Computed values

Q: What does r²SCAN give for N on O's site in amorphous InGaZnO4 of low density (5.24 g/cm³) (at an O site originally bonded to Ga at 1.84 Å, Ga at 1.84 Å, Zn at 2.04 Å) (remark: a learned potential made the glass; not checked against measurements, and a related check on crystals missed; a single hole may be bound too weakly; one site in one model)?
A: The effective correlation energy U is 0.71 eV.

Task: estimate the HSE06+D3(BJ) result for interstitial H near the interface of h-BN on monolayer MoS2 (3.6 Å into the h-BN from interface 2, bonded to 1 N at charge +1, bonded to 2 B at charge -1) (remark: one site in one model; includes a wider rearrangement of the stack; not converged with the cell's size; this method missed its lab check).
Answer: effective correlation energy U (charge 0) -1.45 eV

Q: What does r²SCAN give for O interstitial near the amorphous HfO₂/amorphous In₃GaZn₂O₈ interface (2.8 Å from interface 1 in a-HfO₂, coordinated by 3 Hf and 1 O in the +2 charge state and by 3 Hf in the -2 charge state) (remark: one site in one model; includes a wider rearrangement of the stack; the defect moves or rebonds away from this site; the same calculation in HSE06 missed its lab check)?
A: The effective correlation energy U (charge -1) is -0.18 eV.

Q: What does HSE give for amorphous indium gallium zinc oxide (In:Ga:Zn = 3:2:1 in atomic ratio) with interstitial oxygen (at a site where it rests at charge 0 as a peroxide ion, with O bonded to In at 2.13 Å, and O bonded to In at 2.26 Å, In at 2.36 Å, In at 2.37 Å) (remark: a learned potential made the glass; not checked against measurements, and a related check on crystals missed; a single hole may be bound too weakly; one site in one model)?
A: The effective correlation energy U is -1.58 eV.

Q: What does r²SCAN give for interstitial O in amorphous In-Zn oxide (In:Zn = 1:2) (at a site where it rests at charge 0 as a peroxide ion, with O bonded to In at 2.23 Å, In at 2.32 Å, and O bonded to In at 2.19 Å, In at 2.29 Å, In at 2.41 Å) (remark: a learned potential made the glass; not checked against measurements, and a related check on crystals missed; a single hole may be bound too weakly; one site in one model)?
A: The effective correlation energy U is -0.26 eV.

Q: What does HSE give for a Si vacancy near the SiO₂/Si(110) interface (depth 1.0 Å in Si (interface 1), 1 O + 3 Si coordination) (remark: one site in one model; includes a wider rearrangement of the stack; this method missed its lab check)?
A: The effective correlation energy U (charge 0) is 1.01 eV and the effective correlation energy U (charge -1) is 0.41 eV.

Q: What does r²SCAN give for a peroxide-type STH defect (q = +2) in a-Ga₂O₃ (on atoms within a few Å of an O site at the top of the valence band, originally bonded to Ga at 1.76 Å, Ga at 1.83 Å) (remark: a learned potential made the glass; not checked against measurements, and a related check on crystals missed; a single hole may be bound too weakly; one site in one model)?
A: The effective correlation energy U is -0.51 eV.

Task: estimate the HSE result for a vacant O site near the interface of SiO₂ on Si₃N₄ (a-SiO₂ side, 2.7 Å from interface 1, site with 2 Si nearest neighbors) (remark: one site in one model; this method missed its lab check).
Answer: effective correlation energy U (charge +1) 0.29 eV, effective correlation energy U (charge 0) 2.65 eV and effective correlation energy U (charge -1) 0.76 eV